Simulation summary

Formula & Space group & Case & Theory & Remark & Result & lab value \\
\hline
BeGePAs & I212121 & - & HSE06 & - & theoretical Eg (direct) 1.760 eV & - \\
KSrSb & P63/mmc & - & LDA & - & theoretical Eg (direct) 0.440 eV & - \\
diiron boride & C2/m & - & WC & - & total magnetic moment per atom 1.33 μ_B/atom & Fe2B (I4/mcm): saturation moment per atom = 1.27 μB (extrapolated to 0 K) \\
ZrNbSi2As2 & P4mm & - & PBEsol & - & ρλ figure of merit for basal-plane transport 17.64 10⁻¹⁶ Ω m²; ρλ figure of merit for c-axis transport 66.03 10⁻¹⁶ Ω m²; Poisson's ratio νH in the Hill approximation 0.227; longitudinal acoustic velocity (polycrystalline average) 6.574 km s⁻¹; polycrystalline transverse sound velocity 3.909 km s⁻¹; Debye temperature from elastic constants 504.1 K & - \\
B4P2AsSb & R3m & at 3 GPa & r2SCAN & - & V/N 13.5 A^3/atom & - \\
Ca2Fe2OS2F2 & I4/mmm & - & r2SCAN & without LO-TO splitting & highest optical phonon frequency at Γ 594 1/cm & - \\
BaSr2Mg2As4 & C2/m & - & rev-vdW-DF2 & - & V/N 28.1 A^3/atom & - \\
Mo2VC & P6_3/mmc & on the lattice of Ti2VC & SCAN+rVV10 & - & density of states within about 0.2 eV of the Fermi energy 0.560 states/eV per atom; spin polarisation in the vicinity of the Fermi level 23.36 %; maximum local spin moment 1.171 Bohr magnetons & - \\